DFT results

- gas-phase dissociation SiCl(NMe2)3 → SiCl(NMe2)2 + NMe2: ωB97M-V//ωB97X-D3(BJ) (remark: not checked against measurements) bond dissociation energy D_0 4.29 eV
- one Pt atom on free-standing monolayer 1H-MoSe2 with O in place of one Se of the upper face, where it lands from below: r2SCAN+rVV10 QTAIM charge of Pt -0.13 e, Pt magnetic moment (Hirshfeld) 0.00 μB, net spin magnetization 0 μB, shortest Pt-Se distance 2.38 Å, shortest Pt-Mo distance 2.76 Å
- gaseous La(OMe), name: methoxolanthanum: binary-encounter-Bethe (BEB) theory on Hartree-Fock orbitals with an ωB97M-V threshold (remark: not checked against measurements; its ionization threshold is unsure; Hartree-Fock's electronic state may differ from DFT's) Maxwellian-averaged ionization rate coefficient at an electron temperature of 2 eV 7.1e-15 m³/s, Maxwellian-averaged ionization rate coefficient at an electron temperature of 3 eV 2.2e-14 m³/s, Maxwellian-averaged ionization rate coefficient at an electron temperature of 5 eV 6.2e-14 m³/s, Maxwellian-averaged ionization rate coefficient at an electron temperature of 10 eV 1.6e-13 m³/s
- cubic diamond (C), Mg_C, q = -2, defect density 1×10²⁰ cm⁻³, without phonon-carrier scattering: r2SCAN + T-matrix and Boltzmann transport (remark: this method missed its lab check on dopants that give free carriers) avg. phonon-defect scattering rate (ΔIFC only, f = 4 THz) 0.46 ns⁻¹, avg. phonon-defect scattering rate (ΔIFC only, f = 6 THz) 2.7 ns⁻¹, avg. phonon-defect scattering rate (ΔIFC only, f = 8 THz) 12 ns⁻¹, avg. phonon-defect scattering rate (ΔIFC only, f = 12 THz) 340 ns⁻¹, avg. phonon-defect scattering rate (ΔIFC only, f = 16 THz) 190 ns⁻¹, avg. phonon-defect scattering rate (ΔIFC only, f = 24 THz) 110 ns⁻¹